## amorphous In-Zn oxide (In:Zn = 5:1), O atom (bonded to 4 In; 3.17 Å from the defect) at an O vacancy with one H 2.3 Å away (charge -1; as H on metal; the missing O was bonded to 1 In and 2 Zn; the metals nearest to the vacant site are Zn at 1.5 Å, Zn at 1.6 Å, In at 1.8 Å, In at 3.0 Å and In at 3.7 Å)
r²SCAN results
remark: not checked against measurements; a learned potential made the glass; it may ionize in a larger cell; metals trap two of the electrons, and in HSE06 such forms are almost never as stable as charge +1; without the cell's charged background, about 0.2 eV higher per unit of positive charge; with the core hole its sign may differ
initial-state O 1s binding-energy shift (relative to its element's mean in the defect-free film): 0.06 eV
initial-state O 1s binding-energy shift (relative to the same atom without the defect): -0.23 eV